DFT results

amorphous SiO2 with 4.1 F per nm², C atom (bonded to 3 H and Hf) of intact adsorbed Hf(MeCp)2Me(OMe), coverage 0.69 per nm²; PBEsol ΔSCF on r2SCAN+rVV10 geometries (remark: not checked against measurements; one small patch, and a learned potential made the glass; the surface is metastable, as it has a lower form; partly dissociated, with a bond stretched by over 18%); core-level C 1s binding-energy shift (relative to C bonded to 3 H and Hf in gaseous Hf(MeCp)2Me(OMe)) 0.30 eV
Nb [Im-3m], Sc on Nb's site; r2SCAN (remark: the same calculation in PBEsol missed its lab check); isotropic principal value of the elastic dipole (positive if it expands the crystal) 4.4 eV